{"compound": "HfTeSe", "space_group": "C2/m", "method": "MS2", "remark": "doubtful: it includes the strain energy of another functional's geometry", "mixing energy relative to HfSe2 and HfTe2 in the P-3m1 structure [meV atom⁻¹]": 4.602}
{"compound": "Hf2Te3Se", "space_group": "Cm", "method": "HSEsol", "remark": "doubtful: it includes the strain energy of another functional's geometry", "mixing energy relative to HfSe2 and HfTe2 in the P-3m1 structure [meV atom⁻¹]": 5.850}